β-gallium oxide [C2/m, no. 12], Zr replacing Ga next to a vacant Ga site (Zr(Ga)–Vac(Ga)), in its lowest form at each charge | r²SCAN (remark: not checked against measurements) | relaxation volume at charge -2, Fermi level at the top of the valence band 9.6 Å^3 | relaxation volume (charge state -2, electron reservoir at the CBM) -4.9 Å^3 | formation energy shift per percent of tensile biaxial (001) strain, q = -2, at EF = EV -72 meV/% | dE^f/dε under [100] uniaxial tension, charge state -2, EF = EV -87 meV/%
zinc-blende Si0.5Ge0.5, Ag replacing Si (Ag(Si)), an ordered alloy, charge -2, spin 1/2, about C1 symmetry, nucleus: Ag with 4 Ge at 2.44 to 2.49 Å, part of the defect, 2.49 Å from the atom with the most spin | r2SCAN on HSE06 geometries (remark: transition-metal guests' couplings missed their lab check; the orbital term is left out, and may be large) | ¹⁰⁷Ag dipolar hyperfine coupling T (A∥ = a_iso + 2T) -13.7 MHz
Al3Ru2 [I4/mmm, no. 139], freestanding 0.87 nm thick membrane with (110) surface orientation, made, 4 atomic layers | RPBE on rescaled r2SCAN geometries | electronic density of states at the Fermi energy, N(EF) 0.463 states/(eV atom)
bare Rh(111) slab, Zn atom (bonded to 3 Rh of the surface) of the adsorbed product of the step ZnEt* → Zn* + Et* (earlier: ZnEt2 dissociates at its bond to Et), coverage 1.01 per nm² | r2SCAN ΔSCF on r2SCAN+rVV10 geometries (remark: its lab check passed, but had no case like this; its calibration, in a metal, may not carry over; the product may have lower forms) | binding energy of the Zn 2p3/2 photoemission line (zero at the Fermi level, calibrated using one measured line) 1020.99 eV
first intermediate in the aqueous cleavage of the Sn-O bond of Sn(CH3)(OH)2-OSn(OH)2CH3 (a cluster model of a tin-oxo resist) by two HF, 3 further explicit waters, etchant at 1 mol/L, its parts already together, a path on which the metal first binds the new group; at this point: with the bond whole and a new group other than water on the metal | ωB97M-V/SMD//B3LYP-D4 | Wiberg bond index (WBI) for the Sn-O bond to the departing group 0.39
hydroxylated m-ZrO2(-111) with 2.3 terminal OH, 2.3 bridging OH and 2.3 H2O per nm², surface O atom (bonded to H and Zr, and to Zn of the adsorbate; 0.3 Å below the adsorbate-free surface's top heavy atom) beside the adsorbed product of the step O-H* + ZnEt2 → O-ZnEt* + C2H6, coverage 0.75 per nm² | r2SCAN ΔSCF on r2SCAN+rVV10 geometries (remark: its lab check passed, but had no case like this; the product may have lower forms) | O 1s core ionization energy (relative to the vacuum level of the surface with no adsorbate, calibrated using one experimental peak) 536.22 eV | O 1s CLS relative to the substrate component 1.71 eV | initial-state contribution to the O 1s core-level shift relative to the substrate peak 0.51 eV | final-state (screening) contribution to the O 1s binding energy shift from the substrate line 1.20 eV
amorphous Ga-Zn oxide (Ga:Zn = 1:1), Ga atom (bonded to 4 O; 2.92 Å from the defect) at an O vacancy with one H 2.4 Å away (charge -1; as H on metal; the missing O was bonded to 1 Ga and 2 Zn; the metals nearest to the vacant site are Ga at 1.4 Å, Zn at 1.6 Å, Zn at 1.7 Å, Ga at 3.3 Å and Ga at 3.4 Å) | r²SCAN (remark: such values missed their lab check; a learned potential made the glass; metals trap two of the electrons) | ⁷¹Ga quadrupole coupling C_Q (eQV_zz/h) -15.1 MHz | asymmetry ηQ of the quadrupole coupling tensor 0.31
pre-reaction complex of the gas-phase ligand exchange Ir(CH2CHCH2)(CO)3 + Zn(C2H5)2 → Ir(C2H5)(CO)3 + Zn(CH2CHCH2)(C2H5), singlet | ωB97X-D3(BJ) | ΔS(298 K, 1 bar) relative to separated reactants -194.1 J/(mol K) | sum of Hirshfeld atomic charges Σq over the fragment from reactant 1 0.18 e
α-cristobalite SiO2(101) with 4.9 single silanols per nm², band of the Si-O stretch of OH bonded to Si (mixed with the motion of the slab's own bonds; the lower in wavenumber of 2 such; one mode per cell) at the reacting site after the step O-SiMe3* + ZrCl4 → O-ZrCl3* + SiMe3Cl (earlier: SiMe3(NMe2) binds at O-H and loses NMe2 as HNMe2), 1.6 nm² cell | rev-vdW-DF2 (remark: not checked against measurements; the product may have lower forms) | out-of-plane IR intensity per cell 38 km/mol
ZnO (P63mc) with La on 1.39% of the Zn sites (5.9×10²⁰ cm⁻³), periodic array of neutral dopants, at the undoped r2SCAN lattice, no spin-orbit coupling | LAK on r2SCAN geometries (remark: not checked against measurements) | Fermi level relative to the conduction band minimum of the undoped host at the same electron concentration with a jellium background 0.836 eV
tantalum carbide [Fm-3m, no. 225], Pd at an interstitial site (Pd(i)) | optB86b-vdW on r2SCAN geometries (remark: not checked against measurements; it pushes an atom of C off its site) | heat of solution of Pd from bulk palladium 8.38 eV
wurtzite ZnO [P63mc], Li on Zn's site next to Li on Zn's site, charge -1, spin 1/2, about C1 symmetry, nucleus: O with 3 Zn at 1.93 to 1.94 Å and 1 Li at 1.95 Å, 3.0 Å from the atom with the most spin | HSE | net p-electron spin within the atom's projector augmented-wave sphere 0.031 electrons